Simulation summary

HISS predicts that orthorhombic BrClCo₂Te₂ (Pmm2) has a largest local magnetic moment (spin contribution) of 0.958 Bohr magnetons.
HSE06 predicts that hexagonal Ni₂SrZn₃ (P6/mmm) has a computed Eg of 0.00 eV.
optB88-vdW predicts that a neutral Pt monovacancy (V_Pt) (next to 1 S and 5 Se) in monoclinic Pt₂S₂Se₄Ta (Cm) (cell size N_atoms = 27) has a density of states within about 0.4 eV of the Fermi energy of 0.345 states/eV per atom.
LDA gives Fe replacing Sn (Fe_Sn) in a sheet of SeSnTe (substituted fraction x = 1/8) a vacuum work function of 5.29 eV.
HSE06 gives the (100) surface of Ta4W (I4/m) (7.3 Å film) (remark: doubtful: it includes the strain energy of another functional's geometry) a surface energy of 3.23 J m-2.
optB86b-vdW predicts that cubic CsN₂V (Fd3̄m) has an electron effective mass m* of 0.21 m_e.
GAM predicts that a neutral Ni self-interstitial (Niᵢ) in hexagonal Ni₂TeY₂ (P6̄m2) (35-atom supercell, elemental reference states) (remark: doubtful: it includes the strain energy of another functional's geometry) has a defect formation enthalpy ΔHf of 0.24 eV.
HSE06 predicts that the monoclinic Ge₄Hf₂Ti₃(010) surface (P2₁/c) (slab thickness = 13.7 Å) has a computed Eg of 0.00 eV.